DFT results

When Zn2OS [I-42d, No. 122] is calculated with rMS-RPBEl, the hole mass (harmonic mean over directions) is 0.473 m_e. We ran DFT-HSE06 on PbSnZrBa3O9 [P3m1, No. 156] (remark: doubtful) and found that its hole mass (harmonic mean over directions) is 1.161 m_e. When CdTlNaSe2 [C2/m, No. 12] is calculated with HLE16, the hole mass (harmonic mean over directions) is 0.717 m_e. When ordered MgSn0.5Si0.5As2 [I-4, No. 82] is calculated with BEEF-vdW, the hole mass (harmonic mean over directions) is 0.222 m_e, the shear modulus (Hill average) is 25.48 GPa, the Young's modulus (Hill average) is 65.48 GPa, the elastic constant C11 is 76.38 GPa and the elastic constant C12 is 37.68 GPa. When CsAgBr2 [R-3m] is calculated with DFT-r2SCAN (remark: doubtful), the hole mass (harmonic mean over directions) is 1.148 m_e. When K3RbZnAs2 [R3m] is calculated with DFT-PBEsol, the hole mass (harmonic mean over directions) is 1.994 m_e, the shear modulus (Hill average) is 7.81 GPa, the Young's modulus (Hill average) is 20.13 GPa, the elastic constant C11 is 28.75 GPa and the elastic constant C12 is 9.92 GPa. When ZrLiNO [P-6m2, No. 187] is calculated with DFT-r2SCAN, the hole mass (harmonic mean over directions) is 1.256 m_e. We ran N12-SX on NaAgPbSnCl6 [R3] and found that its hole mass (harmonic mean over directions) is 1.341 m_e and its energy of mixing from Na2PbSnCl6 and Ag2PbSnCl6 in the R3 structure is 5.897 meV/atom. We ran DFT-HSE06 on ScY3Sr2O8 [Pmn21, No. 31] and found that its hole mass (harmonic mean over directions) is 2.388 m_e and its energy of mixing from SrY2O4 and SrSc2O4 in the Pnma structure is 9.431 meV/atom. We ran DFT-r2SCAN on ZnInAsTe [R3m] and found that its hole mass (harmonic mean over directions) is 0.440 m_e. We ran DFT-r2SCAN on Ba2AlTaO6 [Fm-3m] (remark: doubtful) and found that its hole mass (harmonic mean over directions) is 1.215 m_e. When SnHgAgCuSe4 [I-4, No. 82] is calculated with HSE12, the hole mass (harmonic mean over directions) is 0.204 m_e. We ran r2SCAN+D3(BJ) on Sb3GaS4Te2 [Cm] and found that its hole mass (harmonic mean over directions) is 0.467 m_e, its shear modulus (Hill average) is 12.45 GPa, its Young's modulus (Hill average) is 32.57 GPa, its highest zone-centre vibration of the computed cell is 311.3 cm⁻¹ and its Poisson's ratio (Hill average) is 0.308. We ran DFT-PBEsol on PtZnLa2O6 [R-3, No. 148] and found that its hole mass (harmonic mean over directions) is 1.868 m_e, its shear modulus (Hill average) is 51.66 GPa, its Young's modulus (Hill average) is 140.6 GPa, its elastic constant C11 is 254.2 GPa and its elastic constant C12 is 157.3 GPa. We ran mBJ on MgCd2ZnTe4 [R3m] and found that its hole mass (harmonic mean over directions) is 0.364 m_e. We ran PBEsol+D3 on LiCsS [P-6m2, No. 187] (remark: doubtful) and found that its hole mass (harmonic mean over directions) is 1.351 m_e.